monoclinic Cl6 Hg3 Se2 Zr1 in P2<sub>1</sub>/c, neutral vacancy on the Hg sublattice (V<sub>Hg</sub>) (site 1 of 2), 24-atom cell by r²SCAN+D3(BJ) => net magnetic moment of the simulation cell (spin only) 2 μ_B, highest spin moment of any atom 0.602 μ_B
rhombohedral Co2 Ni3 Pt2 in R-3m, (11-20)-oriented surface, 3.9 Å film by PBEsol => average DOS within approximately ±0.2 eV of the Fermi level 1.584 states/eV per atom, highest spin moment of any atom 2.028 μ_B
monoclinic Ir3 Ni7 in C2/m, (110)-oriented surface, 10.4 Å film by HSE06 => calculated band-gap energy 0.00 eV
SnSi5CGe5 in Pmm2, neutral Sn vacancy, 48-atom cell by GFN1-xTB (tight binding) => average DOS within approximately ±0.4 eV of the Fermi level 0.216 states/eV per atom
rhombohedral Au1 Pd3 Sn6 in R-3m, (11-20)-oriented surface, 6.6 Å film by r²SCAN+SOC (remark: doubtful) => average DOS within approximately ±0.2 eV of the Fermi level 0.476 states/eV per atom
MnCo3 in R-3m, (0001) surface, 3.9 Å film by HSE06 (remark: doubtful: it includes the strain energy of another functional's geometry) => specific surface energy 1.30 J/m2
3R delafossite YCuO<sub>2</sub>, Nb-on-Cu substitution (Nb<sub>Cu</sub>), 14.3% Nb by HSE06 (remark: doubtful: the cells may differ in a second way, such as a distortion that only some of them made, so their differences needn't come from the stated change) => calculated widest gap in the density of states around E<sub>F</sub> 1.264 eV, calculated HOMO-LUMO energy gap ΔE<sub>HL</sub> 1.264 eV, highest spin moment of any atom 0.879 μ_B; vs experiment: undoped YCuO2 (phase not stated): optical gap 3.5 eV
Al1 Ti2, (010) slab, about 9 Å thick, with Cd for the outermost Al by PBEsol => mean nearest-neighbor separation 2.740 angstrom, thickness t measured between outermost atomic centres 7.380 angstrom, nearest-neighbour distance from a substitution site to the rest of the slab 2.855 angstrom
orthorhombic Ag1 Ca1 La1 Te3 in Cmcm by r2SCAN => CBM effective mass 0.77 mₑ
orthorhombic La5 Sb1 Si2 in Fmmm, neutral vacancy on the La sublattice (V<sub>La</sub>) (site 1 of 3), 32-atom cell, from the pure elements by HSE06 (remark: doubtful: it includes the strain energy of another functional's geometry) => formation energy 0.39 eV
monoclinic Ag1 Cd1 In2 Na1 S6 Zn1 in Pm by HSE06 (remark: doubtful: it includes the strain energy of another functional's geometry) => energy relative to the composition-weighted average of NaAgCd<sub>2</sub>In<sub>2</sub>S<sub>6</sub> and NaAgZn<sub>2</sub>In<sub>2</sub>S<sub>6</sub> in their Pm forms 0.342 meV atom⁻¹
trigonal Al2 As6 B1 Ga3 in P3m1, Si-on-Al substitution (Si<sub>Al</sub>) (site 1 of 2), 1 in 6 by r2SCAN => cell length a 3.913 angstrom, lattice parameter c 19.27 angstrom, ⟨d<sub>NN</sub>⟩ (dopant site, 4-fold coordination) 2.377 angstrom, change in cell volume per atom -0.205 %
tetragonal Nb1 Pd6 Zn1 in P4/mmm, neutral vacancy on the Zn sublattice (V<sub>Zn</sub>), 32-atom cell, from the pure elements by r2SCAN => formation energy 2.63 eV
InGa5As4Sb2 in P3m1, neutral Ga vacancy (site 2 of 5), 36-atom cell, from the pure elements by MS0 (remark: doubtful: it includes the strain energy of another functional's geometry) => formation energy 2.06 eV
tetragonal Ag2 Au1 Mg3 in P4/mmm by EAM (force field) => average volume per atom 19.5 Å^3/atom
tetragonal Pb1 Te3 Tl4 in I4/mcm, Sb-on-Te substitution (Sb<sub>Te</sub>) (8-fold site), 1 in 12 by PET-OMat-S (machine-learned potential) => substitutional energy 1.14 eV